Calculated properties

When In2Si2O7 in C2/m is calculated with PBE, the formation energy is -2.24 eV atom⁻¹.
When ordered Al0.5In0.5 in P4/mmm, No. 123 is calculated with PBEsol, the calculated density is 5.604 g/cc, the average nearest-neighbor distance ⟨dNN⟩ is 3.020 Å, the mean separation ⟨d⟩ between aluminum and its 12 closest neighbors is 3.101 Å and the mean separation ⟨d⟩ between indium and its 12 closest neighbors is 3.101 Å.
When the point defect H_i⁰ in AuCdSn2 in P-3m1, No. 164 (vs. pure elements, 36 atoms/cell) is calculated with PET-MAD-S 1.6 (machine-learned potential), the formation enthalpy is 0.87 eV.
We ran LDA on Li4PtPdGa2 in R3m, No. 160 and found that its near-Fermi-level density of states (DOS, window half-width ≈ 0.4 eV) is 0.328 states/eV per atom.
We ran SevenNet-0 (machine-learned potential) on ordered Sc0.6Al0.4N in C2/m, No. 12 (remark: without LO-TO splitting) and found that its highest optical phonon frequency at Γ is 691 1/cm.
We ran RPBE on the point defect Ge_Si in Ti5Si3 (pentatitanium trisilicide) in P6_3/mcm, No. 193 (with 8.33% germanium) and found that its near-Fermi-level density of states (DOS, window half-width ≈ 0.4 eV) is 0.682 states/eV per atom.
We ran PBEsol on the PtNiSi2(010) surface in Pmc2_1, No. 26 (d_slab = 5.9 Å) (remark: doubtful: it includes the strain energy of another functional's geometry) and found that its surface energy per unit area is 2.40 J/m².
We ran PBE on ordered Ba0.25Sr0.75O in Pm-3m, No. 221 and found that its volume per atom is 18.8 Å³/atom.